DFT results

According to hybrid DFT (HSE06), ordered CdS0.4Se0.2Te0.4 (#8) has a volume of 30 Å³/atom.